Calculated properties

ZnMnO2 [No. 122]
functional: HSE06
theoretical minimum direct band gap: 2.17 eV

RbAg2AsSe4 [I222]
functional: HSE06
theoretical minimum direct band gap: 0.73 eV
theoretical electronic band gap Eg with SOC included: 0.74 eV
theoretical minimum vertical band gap in the presence of SOC: 0.74 eV